First-principles data

- OH/H-terminated Si<sub>0.5</sub>Ge<sub>0.5</sub>(100) (OH on Si and H on Ge in each dimer, alternating sides of the row), etch step (*Ge)2(*GeH)Si(OH) + H2O(g) → (*Ge)2Si(OH)2 + *GeH2 (H2O breaking the Si-Ge dimer bond), Si site with initial bond lengths Si-O 1.66 Å and Si-Ge 2.39, 2.39, 2.46 Å, breaking the 2.46 Å bond, 1.22 nm² cell: r2SCAN+rVV10 (remark: one random arrangement of the alloy) Si-O distance at the transition state (a bond that the reaction forms) 1.88 Å, Ge-H distance at the transition state (a bond that the reaction forms) 2.34 Å, scissile O–H bond length in the transition structure 0.99 Å, scissile Si–Ge bond length in the transition structure 3.13 Å
- Si(100)-(2×1):H (one H per dimer atom), reaction Si-H* + Si(OEt)4 → Si-OEt* + SiH(OEt)3 (ligand's swap with surface hydrogen), lateral cell size 1.18 nm²: r2SCAN+rVV10 TS bond length of the new Si-O bond 1.77 Å, TS bond length of the new Si-H bond 1.59 Å, TS bond length of the scissile Si-H bond 2.12 Å, TS bond length of the scissile Si-O bond 1.87 Å
- α-cristobalite SiO<sub>2</sub>(101) surface with 4.9 single silanol groups/nm², reaction O-SiH(NMe2)(OH)* + H2O → O-SiH(OH)2* + HNMe2 (co-reactant's ligand exchange; following O-H* + SiH(NMe2)3 → O-SiH(NMe2)2* + HNMe2 and then O-SiH(NMe2)2* + H2O → O-SiH(NMe2)(OH)* + HNMe2; the grafted Si is bonded to one O of the surface), lateral cell size 1.63 nm²: r2SCAN+rVV10 TS bond length of the new Si-O bond 2.39 Å, TS bond length of the new H-O bond 1.08 Å, TS bond length of the new H-N bond 1.04 Å, interatomic O-H distance at the TS for the shorter of two bonds that break 1.38 Å, interatomic O-H distance at the TS for the longer of two bonds that break 1.71 Å, TS bond length of the scissile Si-N bond 1.87 Å